First-principles data

[r2SCAN+rVV10] AgBiSe2 (silver bismuth selenide) in #227: net spin moment = 0.00 μB per atom